Ziman's formula (on r2SCAN's electron-phonon coupling, with PBEsol's spin-orbit correction) gives hexagonal Rh3Sn2Ge (space group P-62m) (spin-orbit: if heavy) a (1/ρ)(dρ/dT) of the phonon-limited resistivity at 300 K in r2SCAN with any SOC correction of 0.357 % per K.
Ziman's formula (on r2SCAN's electron-phonon coupling, with PBEsol's spin-orbit correction) gives monoclinic Hf5Zr2N2 (space group C2/m) a (1/ρ)(dρ/dT) of the phonon-limited resistivity at 300 K in r2SCAN with any SOC correction of 0.365 % per K.
Ziman's formula (on r2SCAN's electron-phonon coupling, with PBEsol's spin-orbit correction) predicts that orthorhombic RhIr3O8 (space group Cmmm) (spin-orbit: if heavy) has a (1/ρ)(dρ/dT) of the phonon-limited resistivity at 300 K in r2SCAN with any SOC correction of 0.549 % per K.
Ziman's formula (on r2SCAN's electron-phonon coupling, with PBEsol's spin-orbit correction) predicts that Li4Pd3Pt (space group P-6m2) (spin-orbit: if heavy) has a (1/ρ)(dρ/dT) of the phonon-limited resistivity at 300 K in r2SCAN with any SOC correction of 0.367 % per K.
Ziman's formula (on r2SCAN's electron-phonon coupling, with PBEsol's spin-orbit correction) predicts that rhombohedral LiAu2 (space group R-3m) (spin-orbit: if heavy) has a (1/ρ)(dρ/dT) of the phonon-limited resistivity at 300 K in r2SCAN with any SOC correction of 0.348 % per K.
Ziman's formula (on r2SCAN's electron-phonon coupling, with PBEsol's spin-orbit correction) predicts that Sc2HfB4N (space group R-3m) (spin-orbit: if heavy) has a (1/ρ)(dρ/dT) of the phonon-limited resistivity at 300 K in r2SCAN with any SOC correction of 0.542 % per K.
Ziman's formula (on r2SCAN's electron-phonon coupling, with PBEsol's spin-orbit correction) gives PbSn3As4 (space group Cmmm) (spin-orbit: if heavy) a (1/ρ)(dρ/dT) of the phonon-limited resistivity at 300 K in r2SCAN with any SOC correction of 0.348 % per K.
Ziman's formula (on r2SCAN's electron-phonon coupling, with PBEsol's spin-orbit correction) gives hexagonal Re2B (space group P6_3/mmc) (spin-orbit: if heavy) a (1/ρ)(dρ/dT) of the phonon-limited resistivity at 300 K in r2SCAN with any SOC correction of 0.396 % per K.
Ziman's formula (on r2SCAN's electron-phonon coupling, with PBEsol's spin-orbit correction) gives Ta2NbRe2 (space group I4/mmm) (spin-orbit: if heavy) a (1/ρ)(dρ/dT) of the phonon-limited resistivity at 300 K in r2SCAN with any SOC correction of 0.370 % per K.
Ziman's formula (on r2SCAN's electron-phonon coupling, with PBEsol's spin-orbit correction) gives cubic V2MoRe (space group Fm-3m) (spin-orbit: if heavy) a (1/ρ)(dρ/dT) of the phonon-limited resistivity at 300 K in r2SCAN with any SOC correction of 0.400 % per K.
Ziman's formula (on r2SCAN's electron-phonon coupling, with PBEsol's spin-orbit correction) predicts that orthorhombic HfZrSi2 (space group Amm2) (spin-orbit: if heavy) has a (1/ρ)(dρ/dT) of the phonon-limited resistivity at 300 K in r2SCAN with any SOC correction of 0.398 % per K.
Ziman's formula (on r2SCAN's electron-phonon coupling, with PBEsol's spin-orbit correction) gives trigonal TaNb2Mo3 (space group P-3m1) (spin-orbit: if heavy) a (1/ρ)(dρ/dT) of the phonon-limited resistivity at 300 K in r2SCAN with any SOC correction of 0.376 % per K.
Ziman's formula (on r2SCAN's electron-phonon coupling, with PBEsol's spin-orbit correction) gives WN (space group Pm-3m) (spin-orbit: if heavy) a (1/ρ)(dρ/dT) of the phonon-limited resistivity at 300 K in r2SCAN with any SOC correction of 0.389 % per K.
Ziman's formula (on r2SCAN's electron-phonon coupling, with PBEsol's spin-orbit correction) gives hexagonal Ti2NbHgB4 (space group P-6m2) (spin-orbit: if heavy) a (1/ρ)(dρ/dT) of the phonon-limited resistivity at 300 K in r2SCAN with any SOC correction of 0.422 % per K.
Ziman's formula (on r2SCAN's electron-phonon coupling, with PBEsol's spin-orbit correction) predicts that tetragonal Hf2MoTe2 (space group I4/mmm) (spin-orbit: if heavy) has a (1/ρ)(dρ/dT) of the phonon-limited resistivity at 300 K in r2SCAN with any SOC correction of 0.348 % per K.
Ziman's formula (on r2SCAN's electron-phonon coupling, with PBEsol's spin-orbit correction) gives PtTe2 (space group P-3m1) (spin-orbit: if heavy) a (1/ρ)(dρ/dT) of the phonon-limited resistivity at 300 K in r2SCAN with any SOC correction of 0.349 % per K.